Computed values

Experiment gives NbO2 (low-temperature phase (distorted rutile), I41/a) a Debye temperature of 596 K (from elastic constants). Experiment gives NbO2 (tetragonal, I41/a) a transverse speed of sound of 4.069 km/s (298 K, Hill average from single-crystal constants, ultrasonic pulse). According to PBEsol, rutile niobium dioxide has a transverse speed of sound in a polycrystal of 4.105 km/s and an elastic Debye temperature of 604.2 K.
According to PET-MAD-S 1.6+D3(BJ) (machine-learned potential), Hg2 P4 Si1 Sn1 in Ama2 has a transverse speed of sound in a polycrystal of 2.288 km/s and an elastic Debye temperature of 268.0 K.